formula  symmetry  system  method  remark  result
pyrochlore lutetium stannate  -  -  DFT (r2SCAN)  -  calculated band gap Eg 3.47 eV
CuAgZnSiTe4  I-4  -  DFT (r2SCAN)  -  hole effective mass mh* harmonically averaged over directions 0.180 m_0
Pt2Ag5  C2/m  -  hybrid DFT (HSE06)  -  cell volume per atom 16.8 Å³ per atom
MgCdZnS3  P3m1  -1.2% equibiaxial strain in (0001)  DFT (r2SCAN)  -  E_strain 2.456 meV atom⁻¹; ⟨σ∥⟩ (tension positive) -1.375 GPa
Ti2AlO  P6_3/mmc  -  MACE-MPA-0 (machine-learned potential)  -  frequency of the lowest Γ-point optical mode (negative values denote imaginary frequencies) 102.8 cm-1
CaAl2TiO6  R3  -  DFT (PBEsol)  doubtful  me* 3.13 m_0
YTaAl4  F-43m  on the lattice of ScTaAl4  rev-vdW-DF2  -  density of electronic states g(E) within roughly 0.2 eV on either side of the Fermi level 0.304 states/eV per atom
LiSb3O4Cl2  Amm2  ε_biax = +3% in the (100) plane, all other strains zero  DFT (r2SCAN)  -  frequency of the lowest Γ-point optical mode (negative values denote imaginary frequencies) 51.50 cm-1